Calculated properties

SrAlGeO$_3$(BO$_3$) [R-3, no. 148]
functional: r2SCAN
density: 4.26 g/cm³
energy above competing phases: 39 meV/atom

Sc$_2$TaMnC$_4$ [P6$_3$/mmc, no. 194]
functional: r2SCAN
density: 6.96 g/cm³
cohesive energy: 6.84 eV/atom
states at Fermi level: 0.195 per eV per atom

Sr$_3$Ta$_2$Si$_2$N$_8$ [Pca2$_1$, no. 29]
functional: r2SCAN
density: 5.59 g/cm³
energy above competing phases: 5 meV/atom
cohesive energy: 5.95 eV/atom

In3AlS6 [R3]
functional: r2SCAN
density: 4.47 g/cm³
energy above competing phases: 46 meV/atom
cohesive energy: 3.70 eV/atom

calcium metatantalate [P-31m, no. 162]
functional: r2SCAN
density: 6.91 g/cm³
energy above competing phases: 46 meV/atom
cohesive energy: 7.14 eV/atom

CaLa$_3$C$_6$ [R3c, no. 161]
functional: r2SCAN
density: 5.15 g/cm³
energy above competing phases: 64 meV/atom
cohesive energy: 6.20 eV/atom
states at Fermi level: 0.55 per eV per atom

InTe [P63/mmc]
functional: r2SCAN+rVV10
density: 5.58 g/cm³
energy above competing phases: -40 meV/atom
cohesive energy: 2.99 eV/atom
expt.: InTe (I4/mcm): density 6.29 g/cm³ (298 K)

RhTl$_3$ [P4$_2$/mnm, no. 136]
functional: r2SCAN
density: 12.08 g/cm³
states at Fermi level: 0.601 per eV per atom

Fe$_2$CrW$_2$N$_5$ [R3m, no. 160]
functional: r2SCAN
density: 10.32 g/cm³
energy above competing phases: 22 meV/atom
cohesive energy: 5.74 eV/atom

Sc$_2$Nb$_3$Cu [P4/mmm, no. 123]
functional: r2SCAN
density: 6.43 g/cm³
energy above competing phases: 99 meV/atom
cohesive energy: 5.21 eV/atom
states at Fermi level: 1.07 per eV per atom

CuAl$_3$Sb$_2$Te$_2$ [P-4m2, no. 115]
functional: r2SCAN
density: 4.70 g/cm³
energy above competing phases: 18 meV/atom
cohesive energy: 3.38 eV/atom

ZrMoGe [I4/mmm]
functional: PBEsol
density: 8.31 g/cm³
states at Fermi level: 0.57 per eV per atom